First-principles data

| crystal | space group | case | functional | remark | result | measured |
|---|---|---|---|---|---|---|
| YKS2 | R-3m, No. 166 | - | DFT (LDA) | - | hole mass (harmonic mean over directions) 0.510 m_e | - |
| 2H-SnS2 | - | +0.5% biaxial strain in the (0001) plane | PBEsol+D3(BJ) | - | hole mass (harmonic mean over directions) 0.417 m_e | - |
| NaNGeO | R3m, No. 160 | - | DFT-PBE | - | hole mass (harmonic mean over directions) 1.426 m_e | - |
| defect chalcopyrite Ga2ZnSe4 | - | - | PBE+D4 | - | hole mass (harmonic mean over directions) 0.277 m_e | - |
| AgCs2SbCl6 double perovskite | Fm-3m, No. 225 | at 6 GPa | PW91 | - | hole mass (harmonic mean over directions) 0.317 m_e | - |
| Ga3BP4 | P-43m, No. 215 | - | DFT-PBEsol | - | hole mass (harmonic mean over directions) 0.327 m_e; shear modulus (Hill average) 64.76 GPa; Young's modulus (Hill average) 159.6 GPa; highest zone-centre vibration of the computed cell 588.5 cm⁻¹; energy of mixing from BP and GaP in the F-43m structure 131.6 meV/atom; Poisson's ratio (Hill average) 0.232 | - |
| ScGaN2 | R-3m | - | PW91 | - | hole mass (harmonic mean over directions) 0.631 m_e | - |
| smithsonite (ZnCO3) | R-3c, No. 167 | - | MS2 | - | hole mass (harmonic mean over directions) 1.694 m_e | - |
| NaCl-type CaSe | - | - | DFT-PBE | - | hole mass (harmonic mean over directions) 0.390 m_e | - |
| Au2S | Pn-3m, No. 224 | - | DFT-PBE | - | hole mass (harmonic mean over directions) 0.526 m_e | - |
| BN | F-43m, No. 216 | -1% biaxial strain in the (111) plane | WC | - | hole mass (harmonic mean over directions) 0.530 m_e | - |
| K2Te | Fm-3m | - | SCAN | doubtful | hole mass (harmonic mean over directions) 8.623 m_e | - |
| InB2N2P | I-4m2 | - | r2SCAN+rVV10 | doubtful: the gap is so narrow that the bands may be inverted | hole mass (harmonic mean over directions) 0.245 m_e | - |
| Sc2InN3 | P-3m1 | - | DFT-PBE | - | hole mass (harmonic mean over directions) 0.411 m_e | - |
| ordered In0.25Ga0.5Al0.25As | P-4m2, No. 115 | on the lattice of InGa2AlP4 | DFT-PBEsol | - | hole mass (harmonic mean over directions) 0.154 m_e | - |
| griceite (LiF) | - | -0.5% biaxial strain in the (111) plane | PBEsol+D3(BJ) | doubtful | hole mass (harmonic mean over directions) 2.286 m_e | - |
| PtZrGe | F-43m, No. 216 | - | DFT-PBE | - | hole mass (harmonic mean over directions) 0.375 m_e | - |
| AlPSe4 | I-4, No. 82 | - | vdW-DF-C09 | - | hole mass (harmonic mean over directions) 0.690 m_e; shear modulus (Hill average) 16.69 GPa; Young's modulus (Hill average) 42.13 GPa; elastic constant C11 48.19 GPa; elastic constant C12 10.01 GPa | - |
| cubic BAs | - | +2.4% biaxial strain in the (001) plane | DFT (LDA) | - | hole mass (harmonic mean over directions) 0.217 m_e | - |
| zinc-blende BP | F-43m, No. 216 | -4.5% biaxial strain in the (111) plane | DFT (r2SCAN) | - | hole mass (harmonic mean over directions) 0.262 m_e | - |
| BPSe4 | I-4 | - | DFT-PBE | - | hole mass (harmonic mean over directions) 0.388 m_e | - |
| cristobalite-type BPO4 | I-4 | - | DFT (LDA) | doubtful | hole mass (harmonic mean over directions) 3.575 m_e | - |
| wurtzite ZnTe | - | - | PBEsol+D3(BJ)+SOC | - | hole mass (harmonic mean over directions) 0.167 m_e | ZnTe (zinc blende, F-43m): hole mass = 0.6 m_e (single value) |
| HfSnO4 | Cmmm, No. 65 | - | DFT (r2SCAN) | - | hole mass (harmonic mean over directions) 1.667 m_e | - |